{"formula": "K-Ba-Bi compound KBaBi", "sg": "P6_3/mmc, #194", "xc": "PET-MAD-S 1.6 (machine-learned potential)", "lowest zone-centre optic mode frequency (negative when imaginary) [cm-1]": 52.27}
{"formula": "Ba-Sr-Zn-Al compound BaSrZnAl", "sg": "R3m, #160", "xc": "MACE-MPA-0 (machine-learned potential)", "remark": "doubtful: it relaxed to a cell whose proportions differ from the given one's by over 8%", "lowest zone-centre optic mode frequency (negative when imaginary) [cm-1]": 68.46}
{"formula": "TiIrAu", "sg": "C2/m", "xc": "PBEsol", "lowest zone-centre optic mode frequency (negative when imaginary) [cm-1]": 67.83}
{"formula": "Hf2ZrIn3", "sg": "Cmmm", "xc": "MACE-MPA-0 (machine-learned potential)", "lowest zone-centre optic mode frequency (negative when imaginary) [cm-1]": 92.74}
{"formula": "Sc4CoSb", "sg": "C2/c", "xc": "PET-OMat-S+D3(BJ) (machine-learned potential)", "lowest zone-centre optic mode frequency (negative when imaginary) [cm-1]": 72.07}
{"formula": "Co-Pd-Ni compound Co2PdNi", "sg": "P-6m2, #187", "xc": "PBEsol", "lowest zone-centre optic mode frequency (negative when imaginary) [cm-1]": 51.80}
{"formula": "Rh-Pt compound Rh2Pt", "sg": "I4/mmm, #139", "xc": "PBEsol", "lowest zone-centre optic mode frequency (negative when imaginary) [cm-1]": 124.9}
{"formula": "YIrO4", "sg": "P21/c", "xc": "PBEsol", "lowest zone-centre optic mode frequency (negative when imaginary) [cm-1]": 67.46}